compound & symmetry & system & functional & remark & result \\
\hline
atomic Y incorporated interstitially in a-C:H ([H] = 36 at.%) & - & defect charge +1, E$_F$ at mid-gap, mean over cells (lowest-energy site in each) & HSE06 on r2SCAN geometries & not checked against measurements; the glass is a bond-switching model; the glass settled further in some cells & solution energy relative to a free yttrium atom -3.99 eV \\
interstitially incorporated Mo in amorphous TiSi$_2$O$_6$ & - & defect charge +2, E$_F$ at mid-gap, mean over cells (lowest-energy site in each) & r²SCAN & not checked against measurements; a learned potential made the glass & dissolution energy relative to bulk Mo 0.85 eV; solution energy relative to a free molybdenum atom -4.77 eV \\
RhAl & Pm-3m & Ag on Al's site & r²SCAN & not checked against measurements & Ag impurity formation energy, referenced to bulk Ag and bulk Al 2.43 eV \\
TiAlN2 & I41/amd & P trapped at a vacancy of Ti, P next to 3 N, one Al atom moved from its own site to a site of Ti, including the vacancy's formation, P taken from PH3 with release of H2, removed Ti referred to the pure element & RPBE on rescaled r2SCAN geometries & not checked against measurements & solution energy without ZPE correction 5.79 eV; energy of solution corrected for zero-point vibrations using r2SCAN frequencies 5.64 eV \\
MoC & P-6m2 & interstitial Os & r²SCAN & not checked against measurements; it pushes an atom of Mo off its site & dissolution energy of Os, referenced to bulk Os 9.70 eV \\
isolated Ge atom dissolved in sp²-bonded a-BN & - & defect charge +2, E$_F$ at mid-gap, mean over cells (lowest-energy site in each) & r²SCAN & not checked against measurements; the glass is a bond-switching model; the glass settled further in some cells & dissolution energy relative to bulk Ge 1.18 eV; solution energy relative to a free germanium atom -2.70 eV \\
ZrB$_2$ & P6/mmm, #191 & one O atom captured by the B monovacancy, O with 1 neighboring B, incl. vacancy formation, μ_O from H$_2$O with H$_2$ released, μ_B from pure B & r²SCAN & not checked against measurements & solution energy without ZPE correction 3.89 eV; solution energy E$_{sol}$ including zero-point energy 3.68 eV \\
IrO$_2$ & P4$_2$/mnm, #136 & one He atom captured by the Ir monovacancy, 6-fold O-coordinated He, E$_f$(V_Ir) included, relative to He(g) and removed Ir in its elemental phase & RPBE on rescaled r2SCAN geometries & not checked against measurements & solution energy without ZPE correction 3.44 eV; energy of solution corrected for zero-point vibrations using r2SCAN frequencies 3.54 eV \\
Pd2Si & P-62m & C trapped at a vacancy of Si, the lowest of the inequivalent Si sites, C next to 6 Pd, including the vacancy's formation, C taken from diamond, removed Si referred to the pure element & r²SCAN & not checked against measurements & solution energy without ZPE correction 4.23 eV \\
Os & P6$_3$/mmc, #194 & Ir$_{\mathrm{Os}}$ & optB86b-vdW on r2SCAN geometries & not checked against measurements & dissolution energy of Ir, referenced to bulk Ir -0.03 eV \\
interstitially incorporated Ni in amorphous WO$_3$ & - & defect charge +2, E$_F$ at mid-gap, mean over cells (lowest-energy site in each) & HSE06 on r2SCAN geometries & not checked against measurements; a learned potential made the glass; the glass settled further in some cells & solution energy relative to a free nickel atom -7.26 eV \\
Ta$_5$N$_6$ & P6$_3$/mcm, #193 & Bi$_{\mathrm{N}}$ & PBEsol on r2SCAN geometries & not checked against measurements & E$_{sol}$(Bi) vs. bulk Bi and N$_2$ 8.32 eV \\
a-La$_2$Si$_2$O$_7$ & - & one Ar atom, at the minimum-energy site of one simulation cell, centre 2.89 Å from the closest atom of the guest-free glass, closest contact Ar···O = 2.99 Å & r2SCAN+rVV10 & not checked against measurements; a learned potential made the glass & energy of solution from the gas phase (negative if energetically favourable) -0.15 eV; zero-point energy correction to the solution energy 0.02 eV \\
Al$_2$Pt & Fm-3m, #225 & Mo$_{\mathrm{Al}}$, chemical-potential range limited by precipitation of the pure elements or by vacancies forming spontaneously, without other compounds as competing phases & optB86b-vdW on r2SCAN geometries & not checked against measurements & defect formation energy of dissolved Mo, Pt-rich chemical potentials, bulk Mo reference 1.08 eV; defect formation energy of dissolved Mo, Al-rich chemical potentials, bulk Mo reference 2.41 eV \\
RhSi & Pnma, #62 & C$_{\mathrm{i}}$, lowest-energy site, C referenced to CH$_4$ with H$_2$ as by-product & PBEsol on rescaled r2SCAN geometries & not checked against measurements & solution energy without ZPE correction 4.62 eV; energy of solution corrected for zero-point vibrations using r2SCAN frequencies 4.09 eV \\
an extra Na atom in amorphous HfO2 & - & charge +1, Fermi level at mid-gap, mean over cells' lowest sites & r2SCAN+rVV10 on r2SCAN geometries & not checked against measurements; a learned potential made the glass; the glass settled further in some cells & dissolution energy relative to bulk Na -1.70 eV; solution energy relative to a free sodium atom -2.84 eV \\
Mo3Si & Pm-3n & Fe on Mo's site, rich limits set by the pure elements or spontaneous vacancies, ignoring other compounds & PBEsol on r2SCAN geometries & not checked against measurements & defect formation energy of dissolved Fe, Mo-rich chemical potentials, bulk Fe reference 0.88 eV; defect formation energy of dissolved Fe, Si-rich chemical potentials, bulk Fe reference 0.38 eV \\
Al$_3$Ni$_2$ & P-3m1, #164 & W$_{\mathrm{Ni}}$ & optB86b-vdW on r2SCAN geometries & not checked against measurements & W impurity formation energy, referenced to bulk W and bulk Ni 3.68 eV \\
interstitially incorporated Ir in amorphous La$_2$Si$_2$O$_7$ & - & defect charge +3, E$_F$ at mid-gap, mean over cells (lowest-energy site in each) & DD-PBE0 on r2SCAN geometries & not checked against measurements; a learned potential made the glass & solution energy relative to a free iridium atom -2.52 eV \\
a-Y$_2$Si$_2$O$_7$ & - & one He atom, at the minimum-energy site of one simulation cell, centre 2.56 Å from the closest atom of the guest-free glass, closest contact He···O = 2.60 Å & r2SCAN+rVV10 & not checked against measurements; a learned potential made the glass & energy of solution from the gas phase (negative if energetically favourable) 0.04 eV; zero-point energy correction to the solution energy 0.04 eV \\
ZrSi$_2$ & Cmcm, #63 & Cd$_{\mathrm{Zr}}$, chemical-potential range limited by precipitation of the pure elements or by vacancies forming spontaneously, without other compounds as competing phases & PBEsol on r2SCAN geometries & not checked against measurements & defect formation energy of dissolved Cd, Zr-rich chemical potentials, bulk Cd reference 4.76 eV; defect formation energy of dissolved Cd, Si-rich chemical potentials, bulk Cd reference 2.48 eV \\
AlMo$_3$ & Pm-3n, #223 & Ag$_{\mathrm{Al}}$ & PBEsol on r2SCAN geometries & not checked against measurements & Ag impurity formation energy, referenced to bulk Ag and bulk Al 2.32 eV \\
NiSi2 & Fm-3m & Re on Si's site & optB86b-vdW on r2SCAN geometries & not checked against measurements & Re impurity formation energy, referenced to bulk Re and bulk Si 1.40 eV \\
NbB$_2$ & P6/mmm, #191 & Pd$_{\mathrm{i}}$ & PBEsol on r2SCAN geometries & not checked against measurements; it pushes an atom of B off its site & dissolution energy of Pd, referenced to bulk Pd 6.90 eV \\